| crystal | case | method | remark | result |
|---|---|---|---|---|
| SiCl4* → SiCl3* + Cl* on Mo(110) | - | harmonic transition-state theory on RPBE//rev-vdW-DF2 | the saddle is mainly another motion than the bond's breaking; further bonds break past the saddle; the reactant is unbound in this method, so this means little | log10 of the forward rate constant in s⁻¹ at 200 °C 11.5; log10 of the forward rate constant in s⁻¹ at 300 °C 11.7; log10 of the forward rate constant in s⁻¹ at 400 °C 11.8 |
| reaction cyclo[C(CHC)CHCHCHCH]* → CHCHCHC(CH)CHC* on Ru(0001) precovered with 2.0 CN per nm² | A = 1.02 nm² | harmonic transition-state theory on optB88-vdW//rev-vdW-DF2 | the same calculation in rev-vdW-DF2 missed its lab check on clean surfaces' barriers | log10 of the forward rate constant in s⁻¹ at 200 °C 2.2; log10 of the forward rate constant in s⁻¹ at 300 °C 4.1; log10 of the forward rate constant in s⁻¹ at 400 °C 5.4; log₁₀ of the backward rate constant kb (s⁻¹) at 300 °C 8.7 |